Simulation summary

crystal	method	shortest distance across the interface [Å]	interface dipole barrier [eV]
tetragonal Sr$_{2}$Nb$_{5}$O$_{9}$ (001)/rhombohedral GeTe (11-20)	r²SCAN+rVV10	3.26	-2.31